Computed values

We ran hybrid DFT (HSE06) on ordered Cs<sub>0.5</sub>K<sub>0.5</sub>I (Fd-3m) and found that its computed band gap E<sub>g</sub> is 4.9 eV.
We ran DFT (r2SCAN) on Os<sub>11</sub>IrSi<sub>12</sub> (P1) and found that its bulk modulus is 210 GPa.